| Crystal | Symmetry | System | Functional | Remark | Theoretical smallest direct gap [eV] |
|---|---|---|---|---|---|
| Fr2AsOF5(100) surface | I4mm | 9.5 Å thick film | DFT (PBEsol) | doubtful: the cell isn't fully relaxed | 3.185 |